First-principles data

With r2SCAN-L, we obtain for V₄B₂SnGe in #187 an electronic DOS in a window of about ±0.2 eV centered on the Fermi energy of 0.706 states/eV per atom.
With AM05, we obtain for BaRuNiAs2 in I-4m2 an electronic DOS in a window of about ±0.2 eV centered on the Fermi energy of 0.796 states/eV per atom.
Calculations on LaMo2Ga2C in P4/mmm with LDA (VWN) yield an electronic DOS in a window of about ±0.2 eV centered on the Fermi energy of 0.478 states/eV per atom.
Calculations on ZrAuGe₂ in #123 with LDA yield an electronic DOS in a window of about ±0.2 eV centered on the Fermi energy of 0.393 states/eV per atom.